GW (G0W0@r2SCAN) gives neutral antisite Si on the Ge sublattice (SiGe) (site 3 of 4) in ordered Ge0.625Si0.375 in #38 (48-atom supercell) a theoretical largest eigenvalue gap in the neighborhood of the Fermi level of 0.795 eV and a theoretical electronic gap between occupied and empty levels of 0.795 eV.
GW (G0W0@r2SCAN) predicts that neutral antisite Al on the In sublattice (AlIn) (site 1 of 2) in ordered In0.6Al0.4Sb in #8 (30-atom supercell) has a theoretical largest eigenvalue gap in the neighborhood of the Fermi level of 1.172 eV and a theoretical electronic gap between occupied and empty levels of 1.172 eV.
mBEEF gives wurtz-stannite Cu2MgSiSe4 a theoretical largest eigenvalue gap in the neighborhood of the Fermi level of 1.512 eV and a theoretical electronic gap between occupied and empty levels of 1.512 eV.
mBJ predicts that Ca substituting for Ag in AgGa3As2Se2 in P-4m2 (1 in 4) has a theoretical largest eigenvalue gap in the neighborhood of the Fermi level of 1.022 eV and a theoretical electronic gap between occupied and empty levels of 0.000 eV.
hybrid DFT (HSE06) predicts that an Al-on-Ge substitution (AlGe) in a sheet of GeS (1 of 16 replaced) has a theoretical largest eigenvalue gap in the neighborhood of the Fermi level of 1.657 eV, a theoretical electronic gap between occupied and empty levels of 1.177 eV, a total magnetization of the cell of 1 μB and a highest spin moment of any atom of 0.215 μB.
DFT (r2SCAN) predicts that a Zn-on-In substitution (ZnIn) (site 3 of 4) in Al3In4P3As4 in #8 (1 of 12 replaced) has a theoretical largest eigenvalue gap in the neighborhood of the Fermi level of 1.127 eV and a theoretical electronic gap between occupied and empty levels of 0.000 eV.
HISS gives a neutral Hg-on-Te antisite in CdHg2SeTe2 in I-4m2 (30-atom cell) a theoretical largest eigenvalue gap in the neighborhood of the Fermi level of 0.923 eV and a theoretical electronic gap between occupied and empty levels of 0.923 eV.
hybrid DFT (HSE06) predicts that an Al-on-Ge substitution (AlGe) (site 6 of 6) in Ge11C in #5 (1 of 22 replaced) has a theoretical largest eigenvalue gap in the neighborhood of the Fermi level of 0.454 eV and a theoretical electronic gap between occupied and empty levels of 0.000 eV.